| formula | symmetry | method | remark | net moment [μB per atom] |
|---|---|---|---|---|
| trigonal ordered Cs<sub>0.5</sub>Li<sub>1.5</sub>Te | P-3m1 | r²SCAN | - | 0.0 |
| hexagonal TiW<sub>2</sub>C<sub>3</sub> | P6<sub>3</sub>/mmc | r²SCAN | - | 0.0 |
| monoclinic KClO<sub>3</sub> | P2<sub>1</sub>/m | PBE | - | 0.0 |
| tetragonal Li<sub>2</sub>MnBr<sub>4</sub> | I4<sub>1</sub>/amd | r2SCAN+U+rVV10 | - | 0.0 |
| (C6H2O2Cl2)(Cl2) | P-1 | r2SCAN+D4 | - | 0.0 |
| monoclinic TlMnO<sub>3</sub> | C2/m | r2SCAN+U | - | 0.0 |
| orthorhombic MoRhSi | Pnma | r²SCAN | - | 0.0 |
| Fe2NiP | I-4 | r²SCAN | - | 1.2 |
| rhombohedral AsCl<sub>7</sub> | R3m | r2SCAN+rVV10 | - | 0.0 |
| Li2CrO3 | P-1 | r2SCAN+U | the magnetic order is undecided | 0.1 |
| monoclinic CuZnP<sub>2</sub>O<sub>7</sub> | C2 | r²SCAN | - | 0.0 |
| SrMn2GaGe | I4mm | r²SCAN | - | 0.0 |
| monoclinic Cs<sub>2</sub>CaSnBr<sub>6</sub> | P2<sub>1</sub>/c | HSEsol | - | 0.0 |
| hexagonal Ti<sub>3</sub>Co<sub>2</sub>In<sub>3</sub> | P-62m | r²SCAN | - | 0.0 |
| tetragonal La<sub>2</sub>MnO<sub>4</sub> | I4/mmm | r2SCAN+rVV10 | the magnetic order is undecided | 0.7 |
| Cu2WSe4 | I-42m | r²SCAN | - | 0.0 |
| orthorhombic GdOsB<sub>2</sub> | Pnma | PBE | - | 1.7 |
| monoclinic AuIrF<sub>8</sub> | P2/m | PBE | - | 0.2 |
| monoclinic CsNb(PO<sub>4</sub>)<sub>2</sub> | C2/m | PBE | - | 0.0 |
| triclinic TlFeO(OH)<sub>3</sub> | P1 | r2SCAN+U+rVV10 | - | 0.0 |
| cubic Rb<sub>2</sub>LiScCl<sub>6</sub> | Fm-3m | r2SCAN+rVV10 | - | 0.0 |
| monoclinic ordered SrHf<sub>0.5</sub>Ti<sub>0.5</sub>O<sub>3</sub> | P2<sub>1</sub>/c | r2SCAN+U | - | 0.0 |
| orthorhombic CNSeI | Pnma | r2SCAN+D4 | - | 0.0 |
| rhombohedral GdBiAl<sub>2</sub>O<sub>6</sub> | R3 | r²SCAN | the magnetic order is undecided | 0.7 |
| monoclinic Mn<sub>2</sub>AlOsO<sub>6</sub> | P2<sub>1</sub>/c | r2SCAN+U | - | 0.7 |
| monoclinic Tl<sub>2</sub>AgTaS<sub>4</sub> | Cm | r2SCAN+rVV10 | - | 0.0 |
| matlockite-type PrOCl | - | r²SCAN | 4f moments left out | 0.0 |
| orthorhombic FeTiO<sub>3</sub>Br | Pmm2 | r2SCAN+U+rVV10 | - | 0.0 |
| cubic U<sub>2</sub>ReH<sub>6</sub> | Fm-3m | PBE | - | 0.8 |
| Sc16Ge7Si6 | P2/m | r²SCAN | the magnetic order is undecided | 0.1 |
| triclinic NaMnFeO<sub>4</sub> | P-1 | r2SCAN+U | the magnetic order is undecided | 0.3 |
| trigonal Li<sub>3</sub>Mg<sub>2</sub>Hg | P3m1 | r²SCAN | - | 0.0 |